HSE06 run on orthorhombic AgInSn in Amm2, orthorhombic finished: N(E) within ~0.2 eV of E_F = 0.407 states/eV per atom, Fermi-surface average of v_F = 9.919 10⁵ m/s
vdW-DF3-opt2 run on rhombohedral ReB3 in R-3m, rhombohedral finished: N(E) within ~0.2 eV of E_F = 0.329 states/eV per atom
EV93 run on Ca4Pt2FeNiN2 in I4/mmm, +0.8% biaxial strain in the (001) plane finished: N(E) within ~0.2 eV of E_F = 0.329 states/eV per atom, spin polarisation near the Fermi level = 18.00 %, max. atomic spin moment m_s = 2.156 Bohr magnetons
r2SCAN run on tetragonal CaCuPtSi2 in I-4m2, tetragonal finished: N(E) within ~0.2 eV of E_F = 0.420 states/eV per atom
SOGGA run on tetragonal Au2InAg2Sb in P-4m2, tetragonal finished: N(E) within ~0.2 eV of E_F = 0.345 states/eV per atom
HSE06 run on monoclinic WAs2 in C2/m, monoclinic, +2% uniaxial strain parallel to [010] finished: N(E) within ~0.2 eV of E_F = 0.247 states/eV per atom, elastic strain energy = 4.393 meV per atom, uniaxial normal stress (compression negative) = 3.971 GPa
optB86b-vdW run on TiIr in Cmmm, -1.5% biaxial strain in the (001) plane finished: N(E) within ~0.2 eV of E_F = 0.794 states/eV per atom, Fermi-surface average of v_F = 3.659 10⁵ m/s, elastic strain energy = 9.451 meV per atom, avg. in-plane stress (+ = tension) = -6.781 GPa
r²SCAN+SOC run on SrLa in P-3m1, on the lattice of CaLa finished: N(E) within ~0.2 eV of E_F = 1.167 states/eV per atom